Computed values

| compound | theory | remark | energy barrier for the surface reaction from the adsorbed initial state [eV] |
|---|---|---|---|
| reaction MoCpN* → Mo(Cp)* + N* on Mo(111) | optB88-vdW//rev-vdW-DF2 | the same calculation in rev-vdW-DF2 missed its lab check | 0.81 |
| the reaction CHCHCCH* → CHCCHC* + H* on Ru(10-15) | r2SCAN+rVV10//rev-vdW-DF2 | the same calculation in rev-vdW-DF2 missed its lab check | 0.36 |